Calculated properties

HSE06 on r²SCAN geometries gives a Zn atom (neighbours O at 1.93, 1.95, 1.98 and 2.36 Å; H at 1.78 Å; nearest metal Zn at 2.69 Å; 1.78 Å from the defect) at interstitial H (charge 0; as H on metal; nearest metals Zn at 1.7 Å, Zn at 1.8 Å, Zn at 2.1 Å, Zn at 3.5 Å and Ga at 3.5 Å) in amorphous In-Ga-Zn oxide (In:Ga:Zn = 2:1:3) (remark: a learned potential made the glass; the structure isn't a minimum in HSE06; this form is never the stable one in HSE06) an atomic s spin population ρs in the PAW sphere of -0.012 electrons, a np↑ − np↓ within the atomic PAW sphere of -0.006 electrons and a d spin density integrated over the atom's PAW sphere of 0.051 electrons.